Computed values

According to DFT-PBEsol, a V_{N}^× center (next to 3 Hf and 3 Ti) in trigonal Hf2TiN3 (P-3m1) (24-atom host supercell) has a D(E) averaged from about 0.4 eV below to about 0.4 eV above E_F of 0.371 states/eV per atom.
According to EAM (force field), tetragonal PdNiAu2(110) (P4/mmm) (6.2 Å thick) has a γ_surf of 1.31 J/m2.
At the DFT-PBEsol level, tetragonal Pt6AgAu5 (I4mm) shows a ΔE_mix vs. P4/mmm PtAu and P4/mmm PtAg of -9.604 meV atom⁻¹.
At the PBE+D3 level, a Sn_{i}^× center in monoclinic Sn4S7Se (Pm) (24-atom cell, chemical potentials of the pure elements) (remark: doubtful: it includes the strain energy of another functional's geometry) shows a formation energy of 0.48 eV.
According to HSE06@PBE, trigonal AlIn2Ga3As6(10-10) (P31m) (18.4 Å thick) has a calculated min. direct gap of 1.331 eV.
According to rev-vdW-DF2, rhombohedral La2Mg17 (R-3m) has a D(E) averaged from about 0.4 eV below to about 0.4 eV above E_F of 0.396 states/eV per atom.
According to DFT-r2SCAN, a Ge_{As} center (8-fold site) in tetragonal Hf2SiAs3 (P-4m2) (1 in every 12 substituted) has a substitution energy of 0.32 eV.
According to DFT-r2SCAN, Nb (Im-3m) has a D(E) averaged from about 0.4 eV below to about 0.4 eV above E_F of 1.336 states/eV per atom.